Computed values

rhombohedral In$_{6}$WO$_{12}$ (#148), uniaxially strained by +3.6% along [0001]; TPSS; electron effective mass m*: 0.23 m_0
monoclinic indium arsenate (InAsO$_{4}$) (#14); TASK; electron effective mass m*: 0.27 m_0